hydrogen-terminated Si(001) 2×1 surface, band of the wag of GeH2 bonded to two Si (mixed with the twist of GeH2 bonded to two Si; one mode per cell) at the reacting site before the step H* + H* → H2(g) (with both atoms from the first of two neighbouring top atoms that aren't dimerised (SiH-H and GeH-H); each site atom also has an outer H), 2.4 nm² cell by DFT-PBEsol -> harmonic frequency ω 562 cm-1
monoclinic HfO2 in P2_1/c, silicon-on-hafnium substitution (SiHf), charge 0, C1 symmetry, local vibrational mode: the 2nd highest of 2, mainly a stretch of O-Si by RPBE at r²SCAN's lattice (remark: its lab check passed, but had no case like this; may lie within the host's longitudinal optical band) -> harmonic frequency ω 822 cm-1
β-Si3N4(0001) with 6.0 NH2/nm² and 6.0 NH/nm², band of the N-C stretch of CH2 bonded to C and N (mixed with the N-C stretch of CH3 bonded to N; rock of CH3 bonded to C; 2 modes per cell) at the reacting site after the step N-H* + Hf(NEtMe)4 → N-Hf(NEtMe)3* + HNEtMe, 1.5 nm² cell by rev-vdW-DF2 (remark: such values missed their lab check in r2SCAN+rVV10; the product may have lower forms) -> intensity-weighted mean harmonic frequency 1128 cm-1
InGaZnO4 in P2/m, N on O's site, Ga and Zn ordered in rows, charge +4, C1 symmetry, local vibrational mode: the 2nd highest of 3 found about its light atoms, an asymmetric O-N-O stretch by RPBE at r²SCAN's lattice (remark: its lab check passed, but had no case like this; further local modes may be missing) -> harmonic frequency ω 896 cm-1
amorphous SiO2 slab bearing 4.1 OH per square nanometer of surface, band of the Si-O stretch of OH bonded to Si (mixed with the motion of the slab's own bonds; the higher in wavenumber of 2 such; one mode per cell) at the reacting site before the step O-H* + SiMe3Cl → O-SiMe2Cl* + CH4, 1.5 nm² cell by DFT-PBEsol (remark: such values missed their lab check in r2SCAN+rVV10; one small patch, and a learned potential made the glass) -> harmonic frequency ω 944 cm-1
Ge, gallium–phosphorus complex (GaGe–PGe), at the measured lattice, charge 0, C3v symmetry, local vibrational mode: the highest of 2, 2-fold degenerate by DFT-r2SCAN -> harmonic frequency ω 339 cm-1, harmonic frequency calculated in the 64-atom host supercell with one k-point 342 cm-1
4H-SiC in P6_3mc, carbon–hydrogen complex (C_{i}–H_{i}), 4H polytype, charge +1, Cs symmetry, local vibrational mode: the 2nd highest of 6, mainly a stretch of C-C by DFT-r2SCAN -> harmonic frequency ω 1560 cm-1, harmonic wavenumber with deuterium substituted for the hydrogen atom of the defect 1551 cm-1, harmonic frequency with ¹³C substituted for ¹²C at the defect C atom 1539 cm-1, wavenumber ν̃ in the harmonic approximation (C-13 replacing one C-12 atom 1.34 Å away from the defect's C) 1528 cm-1
bare ruthenium (0001) substrate, band of the rock of CH3 bonded to Ru and Si (the 2nd highest in wavenumber of 3 such; one mode per cell) at the reacting site before the step Cl* + SiMe3* → SiMe3Cl (earlier: SiMe3Cl dissociates at its bond to Cl), 1.0 nm² cell by r²SCAN+rVV10 (remark: such values missed their lab check in r2SCAN+rVV10) -> harmonic frequency ω 772 cm-1
HfZrO4 (hafnium zirconium oxide) in Pc, hydrogen in an interstitial position (H_{i}), polar orthorhombic phase, Hf and Zr in alternate (001) planes, charge +1, C1 symmetry, local vibrational mode: the 3rd highest of 3, a bend or wag of H across its bond to O by PBEsol at r²SCAN's lattice (remark: may lie within the host's longitudinal optical band) -> harmonic frequency ω 812 cm-1
GaN (gallium nitride), silicon–nitrogen complex (Si_{Ga}–N_{i}), charge 0, Cs symmetry, local vibrational mode: the 2nd highest of 11 by RPBE at r²SCAN's lattice -> harmonic frequency ω 937 cm-1
α-Al2O3, carbon–chlorine complex (CAl–ClO), charge +2, C1 symmetry, local vibrational mode: the 2nd highest of 3 by PBEsol at r²SCAN's lattice (remark: its lab check passed, but had no case like this) -> harmonic frequency ω 1430 cm-1
β-Ga2O3 in C2/m, interstitial C, charge +4, Cs symmetry, local vibrational mode: the highest of 4 found about its light atoms, mainly a stretch of O-C by RPBE at r²SCAN's lattice (remark: its lab check passed, but had no case like this; further local modes may be missing) -> harmonic frequency ω 1495 cm-1
monoclinic ZrO2 in P21/c, interstitial H, charge +1, C1 symmetry, local vibrational mode: the highest of 2, mainly a stretch of O-H by HSE06 at r²SCAN's lattice -> harmonic frequency ω 3575 cm-1
gaseous SiI2⁻, doublet, anion of: diiodosilylene by ωB97X-D3(BJ) -> harmonic frequency ω_1 (of 3 modes, lowest first) 73 cm-1, harmonic frequency ω_2 (of 3 modes, lowest first) 283 cm-1, harmonic frequency ω_3 (of 3 modes, lowest first) 301 cm-1